Task: estimate the r2SCAN with HSE06 band edges result for interstitial Ni in ZrO2 (Pca21) (remark: a lower state may be missing).
Answer: zero phonon line (electron capture at charge +2) 2.98 eV, relaxation energy (electron capture at charge +2) 1.65 eV, mean phonon energy (electron capture at charge +2) 44 meV, lower bound on the Huang Rhys factor (electron capture at charge +2) 37.3, classical barrier to nonradiative capture (electron capture at charge +2) 0.27 eV and emission width at 300 K (electron capture at charge +2) 0.76 eV

Q: What does DFT (PBEsol) give for Cl substituting for Ti at the coincidence interface of C54 TiSi2(001) with Ti-terminated TiN(111) (1 solute atom/1.38 nm², supercell matching 7:19 surface cells, rotation θ = 4.2°, ε(TiN) = -3.1%, -3.6%, with a < b < c) (remark: the same calculation in r2SCAN missed its lab check; an idealized interface, with no sites tried inside the TiN; the host has moments that may be an artifact; the interface was relaxed in a higher electronic state; the conductor would break within itself first)?
A: The Rice-Wang change in the work of separation per solute atom (negative if embrittling) (solute on the TiSi2 fracture surface) is -2.95 eV.

Q: What does DFT (PBEsol) give for W substituting for Si at the (211) twin boundary in C11b WSi2 (one antisite per 0.85 nm² of boundary area) (remark: not checked against measurements)?
A: The segregation energy from a substitutional site in bulk WSi2 (negative if bound) (most stable site) is -3.23 eV.

Task: estimate the r2SCAN meta-GGA result for an O atom (bonded to 2 In and 1 Ga at 1.82 to 2.13 Å) in amorphous In-Ga-Zn oxide (In:Ga:Zn = 2:1:1) (defect-free, quenched sample 3) (remark: such values missed their lab check; a learned potential made the glass).
Answer: quadrupole coupling C_Q of ¹⁷O 6.16 MHz and field-gradient asymmetry η 0.39

Q: What does r2SCAN+rVV10 give for the reaction WCl5 → WCl4* + Cl* at a full inhibitor layer of butanethiol (bound by BuSH → C4H9S* + ½ H2; 5.6 per nm²) on pristine TiN(100) (surface cell area 1.78 nm²) (remark: not checked against measurements; from a constrained structure, not a true saddle; the inhibitors move aside, over an unknown barrier; the reference layer relaxed to a lower form; the top may be a constrained point on the way into the layer)?
A: The transition-state energy (relative to the separated reactants) is 1.88 eV and the shift of the transition-state energy by the inhibitor (inhibited less uninhibited surface, each at its best site) is 6.77 eV.

Q: What does r2SCAN+rVV10 give for the etch step (*N)2(*NH)SiF + HF(g) → (*N)2SiF2···*NH2 (HF adding across the Si-N back bond (to *NH); biaxially strained by -2%) on (0001)-oriented β-Si3N4 covered by NH2 and NH species at respective areal densities of 6.0 and 6.0 per nm² (cell area 1.44 nm²)?
A: The Si-F distance at the transition state (a bond that the reaction forms) is 2.28 Å, the N-H distance at the transition state (a bond that the reaction forms) is 1.04 Å, the F-H distance at the transition state (a bond that the reaction breaks) is 1.56 Å and the lower bound on the transition state's imaginary frequency is 258 cm-1.

Q: What does HSE06 hybrid DFT give for polar orthorhombic (Pca21) Hf0.5Zr0.5O2 with Ga on 6.25% of the cation sites and compensating vacancies on 1.56% of the O sites (stress-free, one quasi-random Hf15Zr15Ga2O63 cell, single domain, axis 1 the long one and 3 along the polarization as counted from fluorite) (remark: not checked against measurements)?
A: The elastic constant C44 is 78 GPa, the elastic constant C55 is 60 GPa and the elastic constant C66 is 101 GPa.

Task: estimate the HSE06 (partly with r2SCAN force constants) + T-matrix and Boltzmann transport result for an iron interstitial defect in diamond (carbon) (defect charge -1, spin moment 1 μ_B, 1×10²⁰ defects per cm³, phonon-electron scattering not included) (remark: the same calculation in r2SCAN missed its lab check on dopants that give free carriers; leaves out scattering by the defect's spin or reorientation; rough, as its spin state depends on the k-points).
Answer: lattice thermal conductivity at 200 K 420 W/(m K), lattice thermal conductivity at 400 K 294 W/(m K) and lattice thermal conductivity at 600 K 290 W/(m K)

Q: What does r2SCAN+rVV10//rev-vdW-DF2 give for NH3* + I* → NH2* + HI* on IrAl(110) (Al/Ir termination) (remark: not checked against measurements)?
A: The reaction energy (each species adsorbed separately) is 1.74 eV.

Task: estimate the r2SCAN+rVV10 result for the reaction Si-Si + HF → Si-F + H-Si of one molecule with one Si-Si bond in hydrogenated amorphous silicon, with 10% H (modelled as H12Si108) (at one 2.43 Å bond picked for a low product, with the attacked Si bonded to 4 Si, and the leaving Si to 4 Si at angles of 62°, 91° and 119° to the bond) (remark: barely checked against measurements; a learned potential made the glass; other bonds change too; some cells of the glass have a lower form; probably about 0.2 eV too low, to judge by coupled cluster on molecules; the highest of 2 saddles).
Answer: transition-state energy (relative to the free gas and the empty glass) 0.22 eV

Task: estimate the ωB97X-D3(BJ) result for gaseous SeO2F⁺ (singlet, rearranged, cation of: fluorodioxoselenium).
Answer: Hirshfeld charge on the Se atom 0.98 e, Hirshfeld charge on each O atom 0.01 e and Hirshfeld charge on the F atom -0.01 e

Q: What does r2SCAN+rVV10 give for one CO molecule in OH-containing amorphous SiO2 (OH/Si molar ratio 1/6, cell composition Si36O75H6) (at rest in the lowest-energy site of one cell, centered 3.27 Å from the nearest atom of the pristine glass, shortest contact C–O 3.13 Å) (remark: the glass is a bond-switching model)?
A: The harmonic wavenumber of the guest with the glass held still (highest mode) is 2190 cm-1, the harmonic wavenumber of the guest with the glass held still (2nd highest mode) is 140 cm-1, the harmonic wavenumber of the guest with the glass held still (3rd highest mode) is 90 cm-1, the harmonic wavenumber of the guest with the glass held still (4th highest mode) is 80 cm-1, the harmonic wavenumber of the guest with the glass held still (5th highest mode) is 70 cm-1 and the harmonic wavenumber of the guest with the glass held still (6th highest mode) is 50 cm-1.